| Compound | Symmetry | Functional | Electron effective mass m* [m_0] |
|---|---|---|---|
| Sr2CaAsCl3 | P4/mmm | r2SCAN+rVV10 | 0.53 |
| La₂ZnMnO₆ | R3̄ | r2SCAN+U | 1.40 |
| CaCrPa₂O₈ | Cmmm | DFT-r2SCAN | 5.70 |
| La₃LuBeS₇ | P6₃ | DFT-r2SCAN | 1.00 |
| Na₂Tl(CO₃)(PO₄) | P2₁/m | DFT-r2SCAN | 0.77 |
| RbTcO₃ | P1̄ | DFT-r2SCAN | 11.00 |
| GdScV₂O₈ | I4̄m2 | DFT-r2SCAN | 1.20 |
| Ba2NpTiS6 | Fm-3m | r2SCAN+rVV10 | 0.94 |